Q: What does optPBE-vdW give for K<sub>5</sub>AuCl<sub>4</sub> (0 1 0) [C2/m] (4.4 Å thick film)?
A: The ionization potential is 5.21 eV.

Task: estimate the PBEsol result for a sheet of MoSeTe.
Answer: ionization potential 5.04 eV

Q: What does LDA+U give for a neutral vacancy on the F sublattice (site 2 of 3) in a sheet of MgV<sub>2</sub>O<sub>2</sub>F<sub>8</sub> (supercell of 26 atoms) (remark: doubtful)?
A: The ionization potential is 7.03 eV.

Q: What does TASK give for the (001) surface of CsHS2O7 [P-1] (8.6 Å film)?
A: The ionization potential is 7.37 eV.

Task: estimate the r2SCAN result for a (0 0 1) slab of barium molybdate(VI) [P2<sub>1</sub>/m] (14.9 Å thick film).
Answer: ionization potential 5.96 eV

Q: What does LDA give for a sheet of SnZrO<sub>3</sub> [R-3] (number of layers: 1)?
A: The ionization potential is 5.75 eV.

Q: What does PBEsol give for CaSn<sub>2</sub>Te<sub>3</sub> (10-10) [P-3m1] (15.4 Å thick film)?
A: The ionization potential is 4.80 eV.

Q: What does PBEsol give for the (11-20) surface of B2PSb [R3m] (6.9 Å film)?
A: The ionization potential is 5.14 eV.

Q: What does LDA give for the (100) surface of Ba2Bi2S5 [C2/m] (11.8 Å film)?
A: The ionization potential is 4.05 eV.

Q: What does PBEsol give for Ac<sub>2</sub>S<sub>2</sub>Te (11-20) [P-3m1] (9.7 Å thick film)?
A: The ionization potential is 4.39 eV.

Task: estimate the HISS result for pyrite-type GeN<sub>2</sub> (0 0 1) (7.0 Å thick film).
Answer: ionization potential 5.82 eV

Q: What does HSE06 give for the (100) surface of KHBr2 [I4/mcm] (14.5 Å film)?
A: The ionization potential is 7.42 eV.

Q: What does r2SCAN give for a sheet of HfSn2S6?
A: The ionization potential is 7.21 eV.

Q: What does AM05 give for Sr<sub>2</sub>HgGe (1 1 0) [Fm-3m] (10.9 Å thick film)?
A: The ionization potential is 1.92 eV.

Task: estimate the HSE06 result for a sheet of Si<sub>2</sub>Se [Cmcm] (2-layer slab).
Answer: ionization potential 5.12 eV

Q: What does HSE06 give for Pb<sub>4</sub>CdS<sub>5</sub> (1 0 0) [I4/m] (9.2 Å thick film)?
A: The ionization potential is 4.83 eV.